LDA predicts that VMnAl2 [P4/mmm] has a K0 of 160 GPa.
PET-MAD-S 1.6 (machine-learned potential) gives LaAg2Al2 [I4/mmm] (remark: doubtful: it relaxed to a cell whose proportions differ from the given one's by over 8%) a K0 of 76 GPa.
SevenNet-l3i5 (machine-learned potential) gives Ag8Ni [I4/mmm] a K0 of 106 GPa.
PET-OMAD-S (machine-learned potential) gives ordered Hf0.5Ti0.5SnS4 [C2/m] a K0 of 40 GPa.
MACE-MPA-0 (machine-learned potential) predicts that Rb4IrS4 [C2/m] (remark: not the ground state) has a K0 of 19 GPa.
SevenNet-0 (machine-learned potential) predicts that Rb2LaLuTe4 [P2/m] has a K0 of 22 GPa.
MACE-MPA-0 (machine-learned potential) gives CdTa2O6 [C2/m] a K0 of 103 GPa.
PET-MAD-S 1.6 (machine-learned potential) predicts that ordered Ba0.25Sr0.25Ca0.5ZnGe [C2/m] has a K0 of 52 GPa.
SevenNet-l3i5 (machine-learned potential) predicts that Ti2MnCdC [P4/mmm] has a K0 of 144 GPa.
r2SCAN predicts that MoAu3 [R-3m] has a K0 of 179 GPa.
MACE-MPA-0 (machine-learned potential) predicts that VF3 [Pm-3m] has a K0 of 120 GPa.
MACE-MPA-0 (machine-learned potential) predicts that IrRh2Fe3Cu2 [Fmmm] has a K0 of 200 GPa.
PBEsol predicts that Ba2CoAl [R3m] has a K0 of 17 GPa.
PET-MAD-S 1.6 (machine-learned potential) predicts that Ga5N2PAs2 [R3m] has a K0 of 95 GPa.
r2SCAN gives CdIrF6 [R-3] (in the unit cell of HgIrF6) a K0 of 24 GPa.
MACE-MPA-0 (machine-learned potential) predicts that InB3AsSb3 [Amm2] has a K0 of 79 GPa.